DFT results

rock-salt ZrC [Fm-3m]
functional: DFT (PBE)
single-crystal elastic constant C44: 152.9 GPa
isotropic Poisson ratio (VRH): 0.206
polycrystalline longitudinal elastic wave velocity vl: 8.183 km s⁻¹
polycrystalline transverse sound velocity: 4.977 km s⁻¹
Debye temperature from elastic wave velocities: 695.4 K
experiment: C44 160 GPa (rock salt (B1)), Poisson's ratio 0.2 (face-centred cubic), longitudinal speed of sound 8.24 km/s (298 K), Debye temperature 700 K (from elastic constants, per gram-atom basis, average or preferred value)

NaLiC2 [No. 15]
functional: MACE-MPA-0 (machine-learned potential)
volume: 14.6 Å^3/atom

sodium lanthanum titanate (NaLaTi2O6) [No. 38]
functional: SevenNet-0+D3(BJ) (machine-learned potential)
formation energy per atom: -3.15 eV/atom

Co2PBr [No. 160]
functional: DFT (PBE)
volume: 17.9 Å^3/atom

MgZn2Se3 [No. 156]
functional: PBEsol+D3
harmonic mean of the directional hole effective masses: 0.283 m_0

SrFe2ZrO6 [R32]
functional: HSEsol
calculated minimum direct energy gap: 3.647 eV
largest single-site spin moment (m_max): 4.100 Bohr magnetons

CaHfNi4Si4 [No. 12], uniaxial strain ε = +1% along [100]
functional: DFT (PBEsol)
unit-cell edge length a: 10.34 Å
cell length b: 3.817 Å
c lattice constant: 7.652 Å
D_calc: 6.710 g/cc
average nearest-neighbour interatomic distance: 2.379 Å
shortest center-to-vertex distance in the Ni coordination polyhedron: 2.226 Å

HfTaSSe3 [No. 156]
functional: PET-OMat-S (machine-learned potential)
remark: doubtful: it includes the strain energy of another functional's geometry
formation energy per atom: -1.09 eV/atom